DFT results

According to HISS, one N atom replacing one O atom in a-InGaZnO4 at a reduced density of 5.24 g/cm³ (in place of an O atom that was bonded to Ga at 1.80 and 1.87 Å and Zn at 1.95 Å, Fermi level at the bottom of the conduction band, with 1/2 N2 and 1/2 O2 as references) (remark: a learned potential made the glass; not checked against measurements, and a related check on crystals missed; one site in one model) has a formation energy in charge state +1 of 6.75 eV and a formation energy in charge state -1 of 3.92 eV.
According to r2SCAN + Landauer transport, Co at the (10-13)[1-210] symmetric tilt grain boundary in hcp Ru (substituting for Ru, 2.25 solute atoms per nm²) (remark: this method missed its lab check on pure metals' clean boundaries; the functionals differ widely on the added resistance; what a magnetic solute adds depends strongly on the functional; the functionals differ on the solute's moment; may not be converged) has an increase in resistance-area product over the clean boundary of 0.039 fΩ m², an areal resistance of 0.357 fΩ m², an average reflection probability R of 38.6 % and a G/A (Landauer) of 1.080 ×10¹⁵ S/m².